| Crystal | Space group | Functional | Remark | Result |
|---|---|---|---|---|
| Mn3Pd2Pt3 | Cmmm | r2SCAN meta-GGA | - | total magnetic moment per atom 0.53 μB/atom |
| orthorhombic Bi2SnFr2 | Ibam, No. 72 | r²SCAN+rVV10 | - | d_NN(Sn–Bi) 2.93 Å; d_NN(Fr–Sn) 4.02 Å |
| orthorhombic Hf3CAs | Cmcm, No. 63 | r2SCAN meta-GGA | - | Fermi-level density of states 0.36 per eV per atom |
| BaLaIn | P4/nmm | r2SCAN meta-GGA | - | In 5s orbital occupancy per atom 1.4; occupied In 5s band center relative to the Fermi level -5.17 eV; In 5p orbital occupancy per atom 2.5; occupied In 5p band center relative to the Fermi level -1.17 eV |
| orthorhombic InZnLaTe3 | Cmcm, No. 63 | r²SCAN+rVV10 shifted to the HSE06 gap | - | computed absorption onset relative to the band gap 0.21 eV; threshold energy for direct absorption of 10 per micrometer 2.42 eV; coefficient of direct absorption for 589 nm light 4.6 per μm; maximum theoretical PV efficiency for a 0.5-micrometer-thick absorber (direct absorption only) 24.8 % |
| tetragonal InRhTiMg | P4mm, No. 99 | r2SCAN meta-GGA | - | ε_2^inter(0.5 eV) 56; ε_2^inter(0.75 eV) 57; ε_2^inter(1 eV) 44; ε_2^inter(1.25 eV) 29; ε_2^inter(1.5 eV) 31; ε_2^inter(2 eV) 20 |
| monoclinic PdNiO3 | C2/c, No. 15 | r²SCAN+U | elastically unstable | ρ_calc 6.29 g/cm³ |
| tetragonal RhFe2Zr3 | P4/mmm, No. 123 | r2SCAN meta-GGA | - | shear modulus μ 50.6 GPa; Young modulus 134 GPa; Poisson ratio 0.32; ρ_calc 8.03 g/cm³; hydrostatic bulk modulus 127 GPa; universal elastic anisotropy (A_U) 0.52 |
| orthorhombic Al2PdCa | Cmcm, No. 63 | r2SCAN meta-GGA | - | plasma frequency 5.03 eV; v_F,rms 6.98 ×10⁵ m/s; product of resistivity and mean free path 14.3 ×10⁻¹⁶ Ω m²; ω_p,min 4.05 eV; largest intraband plasma frequency 5.80 eV; resistivity–mean free path product along the best axis 11.4 ×10⁻¹⁶ Ω m² |
| rhombohedral AuPt3Mg4 | R-3m, No. 166 | r2SCAN meta-GGA | - | R(450 nm) 68 %; R(550 nm) 75 %; R(633 nm) 70 %; R(650 nm) 70 % |
| orthorhombic TiHfB4 | Immm, No. 71 | r2SCAN meta-GGA | - | plasma frequency 4.17 eV; v_F,rms 7.62 ×10⁵ m/s; product of resistivity and mean free path 22.4 ×10⁻¹⁶ Ω m²; ω_p,min 4.06 eV; largest intraband plasma frequency 4.27 eV; resistivity–mean free path product along the best axis 21.4 ×10⁻¹⁶ Ω m² |
| monoclinic Ag2Y2Te3S | Cm, No. 8 | r²SCAN+rVV10 | - | average partial charge on silver by Bader partitioning 0.16 e; average partial charge on yttrium by Bader partitioning 1.91 e; average partial charge on tellurium by Bader partitioning -0.96 e; average partial charge on sulfur by Bader partitioning -1.26 e |
| monoclinic Rh2BaSi9 | C2/c, No. 15 | r2SCAN meta-GGA | - | V_zz(Ba) -0.50 ×10²¹ V/m²; (V_xx − V_yy)/V_zz at the Ba site 0.73; magnitude of the Ba quadrupole coupling constant 2.87 MHz; frequency of the uppermost Ba NQR line 1.56 MHz |
| orthorhombic PdWB | Cmcm, No. 63 | r2SCAN meta-GGA | - | elastic stiffness constant C44 170 GPa; elastic stiffness constant C55 185 GPa; elastic stiffness constant C66 171 GPa |
| Sr2Ag2BiSb | P-6m2 | r²SCAN+rVV10 | - | ε_2^inter(3 eV) 13; ε_2^inter(5 eV) 7.0 |
| tetragonal ZnPd2Mg3 | P4/mmm, No. 123 | r2SCAN meta-GGA | - | Fermi-level DOS projected onto Pd 4d orbitals (per eV per Pd atom) 0.18; Fermi-level DOS projected onto Zn 3d orbitals (per eV per Zn atom) 0.004 |